PET-OMAD-S (machine-learned potential) gives CdHg3Te4 in I-42m (+2% biaxial strain in the (100) plane) an energy difference ΔE with respect to the unstrained lattice of 2.426 meV/atom and a direction-averaged in-plane stress σip (positive for tension) of 0.595 GPa.

DFT-PBEsol predicts that AuAgS4 in P2/c (+3% biaxial strain in the (001) plane, other dimensions held) (remark: doubtful: two programs disagree under PBEsol) has an energy difference ΔE with respect to the unstrained lattice of 10.10 meV/atom.

MACE-MPA-0 (machine-learned potential) gives the vanadium germanide VGe2 in P6222 (+2.4% biaxial strain in the (11-20) plane) an energy difference ΔE with respect to the unstrained lattice of 16.91 meV/atom and a direction-averaged in-plane stress σip (positive for tension) of 7.143 GPa.

DFT-r2SCAN gives In5C3N in P63mc (-0.75% biaxial strain in the (10-10) plane) an energy difference ΔE with respect to the unstrained lattice of 1.123 meV/atom and a direction-averaged in-plane stress σip (positive for tension) of -1.388 GPa.

DFT (LDA) predicts that the tantalum phosphide TaP in I41md (+1.6% uniaxial strain along [110]) has an energy difference ΔE with respect to the unstrained lattice of 5.060 meV/atom and a uniaxial stress σ (positive in tension) of 6.581 GPa.

DFT-r2SCAN predicts that the zinc oxide ZnO2 in Pa-3 (+3% uniaxial strain along [111]) has an energy difference ΔE with respect to the unstrained lattice of 5.043 meV/atom and a uniaxial stress σ (positive in tension) of 5.743 GPa.

DFT (LDA) predicts that MoO3-II in P21/m (-1% biaxial strain in the (001) plane) has an energy difference ΔE with respect to the unstrained lattice of 2.504 meV/atom and a direction-averaged in-plane stress σip (positive for tension) of -3.385 GPa.

PET-MAD-S 1.6+D3(BJ) (machine-learned potential) predicts that In4Ga2Te3Se3 in P3m1 (-2.4% biaxial strain in the (0001) plane) has an energy difference ΔE with respect to the unstrained lattice of 9.292 meV/atom and a direction-averaged in-plane stress σip (positive for tension) of -2.117 GPa.